Formula & System & Method & Remark & Result \\
\hline
amorphous InGaZnO4 (a-InGaZnO4) & In atom (neighbours O at 2.06, 2.08, 2.16, 2.28 and 2.38 Å; H at 2.35 Å; nearest metal Zn at 3.18 Å; 2.35 Å from the defect) at interstitial H (charge 0; as H on metal; nearest metals Zn at 1.7 Å, Zn at 1.8 Å, In at 2.4 Å, Zn at 2.5 Å and In at 3.2 Å) & LAK on r2SCAN geometries & a learned potential made the glass; this form is never the stable one in HSE06 & s-channel spin population in the atom's projector augmented-wave sphere -0.005 electrons; p contribution to the atom's net spin in its projector augmented-wave (PAW) sphere -0.007 electrons; d-projected spin population within the atomic PAW sphere -0.001 electrons \\
clean Ru(0001) & C atom (in C6H6N; bonded to H and 2 C, and to Ru of the surface; C-C 1.43 to 1.44 Å, C-surface Ru 2.49 Å; one of 2 alike) of the adsorbed product of the step aniline → NHPh* + H* (aniline dissociates at a bond to H), coverage 0.99 per nm² & r2SCAN ΔSCF on r2SCAN+rVV10 geometries & its lab check passed, but had no case like this; the product may have lower forms & E_B(C 1s) (E_F = 0, calibrated to one experimental line) 284.53 eV \\
a-SiO2 (4.1 OH/nm²) & dicarbonyl(cyclopentadienyl)cobalt adsorbed, 1.45 nm² cell & transition-state theory on optB88-vdW//r2SCAN+rVV10 & not checked against measurements; one patch of a glass that a learned potential made; the slab has a lower form & activation energy for molecular desorption from the Arrhenius equation at 250 °C 1.01 eV; log10 of the molecular desorption rate constant in s⁻¹ at 150 °C 5.5; log10 of the molecular desorption rate constant in s⁻¹ at 250 °C 7.8; log10 of the molecular desorption rate constant in s⁻¹ at 350 °C 9.3; log10 of the molecular desorption rate constant in s⁻¹ at 450 °C 10.4 \\
tetragonal HfO2 (P42/nmc) & clamped to the polar phase's (011) plane at +2% biaxial strain, in its own lowest orientation & r2SCAN+rVV10 & the tetragonal cell is distorted, and is tetragonal only on average & crystallographic density 10.350 g/cm3; effective polar optical phonon frequency 253 1/cm \\
Re solute atom in the [001]-tilt Σ5 (210) symmetric grain boundary of bcc Mo & one solute atom per 0.89 nm² & PBEsol & only its sign in r2SCAN was checked against measurements & Rice-Wang ΔW_sep per solute, most favorable free-surface site on either side of the fracture (< 0 embrittling) 0.19 eV \\
reaction AlCpI* → Al(Cp)* + I* on Al/Rh-terminated RhAl(110) & - & RPBE//rev-vdW-DF2 & the barrier may be far too high, as the path may not begin at the reactant's lowest pose & activation barrier relative to the adsorbed reactant 0.20 eV \\
the aqueous oxidation of the Ge-H bond of GeH(GeH3)F-H (a cluster model of germanium) by H2O2 & 3 further explicit waters, etchant at 1 mol/L, multistep oxidation & PBE0-D3(BJ)/SMD//B3LYP-D4 & this method missed its lab check; in ωB97M-V/SMD it lies below a neighboring minimum, so is no barrier from that side & Gibbs free energy of the first transition state (Ge-O bond formation and 2 H transfers) relative to the separated reactants at 25 °C 59.8 kJ/mol \\